optB88-vdW predicts that neutral Re on the Se site (site 2 of 4) in ReMoNb₂Se₈ (Pmm2) (24-atom cell, from the pure elements) (remark: doubtful: it includes the strain energy of another functional's geometry) has a ΔE_f of 4.14 eV.

HSE06 gives a neutral vacant Ga site (site 3 of 3) in Ga₃In₄PAs₆ (P1) (28-atom cell, from the pure elements) (remark: doubtful: it includes the strain energy of another functional's geometry) a ΔE_f of 4.34 eV.

r²SCAN+rVV10 gives a neutral Se vacancy (site 4 of 7) in Sn2Pt3S3Se7 (P3m1) (45-atom cell, from the pure elements) a ΔE_f of 2.13 eV.

PBEsol gives neutral Ta on the Ru site in Fe₃RuTa₂ (P6₃/mmc) (36-atom cell, from the pure elements) a ΔE_f of 0.67 eV.